Computed values

We ran DFT (LDA) on Mg₆Y₂Zr (P6/mmm) and found that its DOS near EF (about ±0.2 eV) is 0.966 states/eV per atom.

When the point defect Bi_Te (next to 2 Cd and 2 Mg) in Mg₃CdTe₄ (P4̄m2) (1-in-16 replacement) is calculated with HSEsol, the theoretical HOMO-LUMO gap is 0.000 eV.

When the (110) surface of HfZrRuRh (F-43m) (9.1 Å film) is calculated with DFT (r2SCAN), the DOS near EF (about ±0.2 eV) is 0.510 states/eV per atom.

When Pb substituting for In (6-fold site) in MgCdIn4O8 (C2/m) (1 in 8) is calculated with DFT (r2SCAN), the energy of substitution is 2.67 eV.